Calculated properties

[rMS-RPBEl] cubic HfPdAgIn (space group F-43m): density of states within about 0.2 eV of the Fermi level = 0.373 states/eV per atom, mean Fermi velocity = 5.652 10⁵ m/s
[HSE12] tetragonal BaCdAu2Ga (space group I-4m2): density of states within about 0.2 eV of the Fermi level = 0.402 states/eV per atom
[LAK] ZrCuGe (space group P63/mmc): density of states within about 0.2 eV of the Fermi level = 0.359 states/eV per atom
[r2SCAN] hexagonal Nb4B2SnS (space group P-6m2): density of states within about 0.2 eV of the Fermi level = 0.368 states/eV per atom
[LDA] hexagonal CaPd5 (space group P6/mmm), on the lattice of SrPd5: density of states within about 0.2 eV of the Fermi level = 0.863 states/eV per atom
[LDA] Ta4Pd (space group Fmmm): density of states within about 0.2 eV of the Fermi level = 1.047 states/eV per atom
[HSEsol] rhombohedral BaCu2Ni (space group R3m): density of states within about 0.2 eV of the Fermi level = 0.397 states/eV per atom, mean Fermi velocity = 6.420 10⁵ m/s
[LDA] tetragonal CaYPt2 (space group P4/mmm), +0.75% uniaxial strain along [001]: density of states within about 0.2 eV of the Fermi level = 0.408 states/eV per atom, energy relative to the unstrained cell = 0.350 meV/atom, uniaxial stress, positive in tension = 0.611 GPa
[WC] CaCu (space group Cmcm), on the lattice of SrCu: density of states within about 0.2 eV of the Fermi level = 0.564 states/eV per atom, mean Fermi velocity = 5.405 10⁵ m/s
[LDA] YGa (space group Cmcm): density of states within about 0.2 eV of the Fermi level = 0.874 states/eV per atom
[WC] TaPd5 (space group Cmmm), +2.4% biaxial strain in the (010) plane: density of states within about 0.2 eV of the Fermi level = 0.543 states/eV per atom
[MS0] rhombohedral Au3GaAlSb5 (space group R3m), on the lattice of In3GaAlSb5: density of states within about 0.2 eV of the Fermi level = 0.588 states/eV per atom